Calculations on the initial uptake of MoCl5 after the inhibitor (dimethylamino)trimethylsilane (100 Pa; a layer with a one-molecule gap in each cell wherever it stays) on bare Mo(110) versus amorphous SiO2 with 4.1 Si-CH3 per nm² (precursor at 10 Pa) with transition-state theory on r2SCAN+rVV10 (no better than guessing on published processes) (remark: this method missed its lab check on sticking probabilities; first steps on ideal surfaces, not a film's selectivity; one patch of a glass that a learned potential made; the limits are for a further step that takes 1 s or no time; the slab may have a lower form; this approach missed its lab check on selectivity; uptake on Mo(110) may be too high) yield a lower limit of log10 of the uptake rate on Mo(110) over that on methylated SiO2 (250 °C) of 18.3, a lower limit of log10 of the uptake rate on Mo(110) over that on methylated SiO2 (400 °C) of 15.4, a lower limit of log10 of the uptake rate on Mo(110) over that on methylated SiO2 (550 °C) of 13.5, a upper limit of log10 of the uptake rate on Mo(110) over that on methylated SiO2 (250 °C) of 21.9, a upper limit of log10 of the uptake rate on Mo(110) over that on methylated SiO2 (400 °C) of 18.2 and a upper limit of log10 of the uptake rate on Mo(110) over that on methylated SiO2 (550 °C) of 15.8.